Computed values

crystal	symmetry	system	functional	remark	result
Al7PAs5Sb	R3m	-	PBEsol+D3(BJ)	doubtful: it includes the strain energy of another functional's geometry	formation energy -0.31 eV per atom
magnesium zinc oxide MgZnO2	P-4m2	(001) in-plane biaxial strain of -0.5%	PET-MAD-S 1.6 (machine-learned potential)	without LO-TO splitting	maximum zone-center phonon frequency (no LO-TO splitting) 545 cm^-1